orthorhombic Cs$_{2}$RuO$_{4}$ (cesium ruthenate) [Pnma, No. 62], (001) surface plane | DFT (r2SCAN) | VBM depth below vacuum 3.30 eV
hexagonal NaGeN [P6$_{3}$mc, No. 186], (11-20) surface plane | DFT (r2SCAN) | VBM depth below vacuum 3.15 eV
SrO [Pm-3m], (221) surface | DFT (r2SCAN) | VBM depth below vacuum 2.70 eV
monoclinic Hg$_{2}$Cd$_{2}$ZnTe$_{5}$ [Cm, No. 8], (010) surface plane | r²SCAN+rVV10 | VBM depth below vacuum 5.29 eV
tetragonal LiZnPS$_{4}$ (lithium zinc thiophosphate) [I-4, No. 82], (100) surface plane | DFT (r2SCAN) | VBM depth below vacuum 6.54 eV
tetragonal Ca$_{2}$MnO$_{4}$ (dicalcium manganate) [I4/mmm, No. 139], (001) surface plane | DFT (r2SCAN) | VBM depth below vacuum 4.49 eV
BiNiO(AsO4) [P-1], (100) surface | r²SCAN+U | VBM depth below vacuum 5.92 eV
tetragonal BaCaTe$_{4}$ [P4/nbm, No. 125], (112) surface plane | DFT (r2SCAN) | VBM depth below vacuum 4.16 eV
orthorhombic SiTe (silicon monotelluride) [Cmc2$_{1}$, No. 36], (010) surface plane | r²SCAN+rVV10 | VBM depth below vacuum 4.70 eV
Pb2SiSe4 [P21/c], (10-2) surface | r²SCAN+rVV10 | VBM depth below vacuum 5.44 eV
Mg2SnSiN4 [I-42m], (102) surface | r²SCAN+rVV10 | VBM depth below vacuum 5.12 eV
monoclinic TaNbO$_{4}$ [P2$_{1}$, No. 4], (001) surface plane | DFT (r2SCAN) | VBM depth below vacuum 4.94 eV
rhombohedral CdAlSbS [R3m, No. 160], (11-20) surface plane | r²SCAN+rVV10 | VBM depth below vacuum 5.29 eV
monoclinic ZrSnO$_{4}$ [P2/c, No. 13], (11-1) surface plane | DFT (r2SCAN) | VBM depth below vacuum 7.20 eV
orthorhombic Ga$_{2}$AlN$_{3}$ [Imm2, No. 44], (010) surface plane | DFT (r2SCAN) | VBM depth below vacuum 6.04 eV
monoclinic CsK$_{2}$AlO$_{3}$ [C2/m, No. 12], (11-1) surface plane | DFT (r2SCAN) | VBM depth below vacuum 2.32 eV
monoclinic CaCrF$_{5}$ [C2/c, No. 15], (11-2) surface plane | DFT (r2SCAN) | VBM depth below vacuum 6.24 eV
monoclinic Ag$_{2}$CdSiS$_{4}$ [Pc, No. 7], (010) surface plane | r²SCAN+rVV10 | VBM depth below vacuum 5.95 eV
YInS3 [Pnma], (121) surface | DFT (r2SCAN) | VBM depth below vacuum 6.25 eV
rhombohedral Ba$_{3}$NiO$_{4}$ [R-3, No. 148], (0001) surface plane | r²SCAN+U | VBM depth below vacuum 3.42 eV
Zn2Fe2OTe3 [P-4m2], (112) surface | DFT (r2SCAN) | VBM depth below vacuum 4.77 eV
triclinic Na$_{4}$SiO$_{4}$ (sodium orthosilicate) [P-1, No. 2], (101) surface plane | DFT (r2SCAN) | VBM depth below vacuum 4.18 eV
ZnGaAlS4 [I-4], (100) surface | DFT (r2SCAN) | VBM depth below vacuum 6.53 eV
cubic BaF2 [Fm-3m], (111) surface | r²SCAN+rVV10 | VBM depth below vacuum 7.66 eV
tetragonal LaAgTa$_{2}$O$_{7}$ [I-4m2, No. 119], (001) surface plane | DFT (r2SCAN) | VBM depth below vacuum 6.24 eV
CeZrF7 [P21], (001) surface | r²SCAN+rVV10 | VBM depth below vacuum 5.49 eV
perovskite manganese titanate, (120) surface plane | DFT (r2SCAN) | VBM depth below vacuum 5.62 eV
Ca2Ge [Pnma], (001) surface | DFT (r2SCAN) | VBM depth below vacuum 2.68 eV
triclinic Au$_{2}$I$_{3}$Br [P-1, No. 2], (011) surface plane | r²SCAN+rVV10 | VBM depth below vacuum 6.11 eV
Sc2(CN2)3 [R-3c], (01-12) surface | DFT (r2SCAN) | VBM depth below vacuum 6.62 eV
monoclinic CuMg$_{2}$V$_{2}$O$_{8}$ [P2$_{1}$/c, No. 14], (101) surface plane | r²SCAN+rVV10 | VBM depth below vacuum 7.45 eV
rhombohedral MgZrO$_{3}$ (magnesium zirconate) [R3c, No. 161], (11-20) surface plane | DFT (r2SCAN) | VBM depth below vacuum 6.87 eV